{"compound": "HfO₂", "space_group": "Pca2₁", "system": "complex formed by a fluorine-for-oxygen substitution and a fluorine-for-oxygen substitution, charge -1, spin 1/2, on the O site with 3 Hf at a mean 2.10 Å and the O site with 4 Hf at a mean 2.18 Å, about C1 symmetry, nucleus: Hf with 6 O at 2.09 to 2.26 Å, 3.19 Å from the atom with the most spin", "method": "DD-PBE0 on HSE06 geometries", "remark": "hardly checked against measurements for such a metal; this charge is never the stable one; the electron may be partly the host's own; the orbital term is left out, and may be large; the isotropic part lacks core polarization", "isotropic hyperfine coupling constant of ¹⁷⁷Hf [MHz]": -29.4, "¹⁷⁷Hf dipolar HFC A_dip (A∥ = A_iso + 2A_dip) [MHz]": 6.76}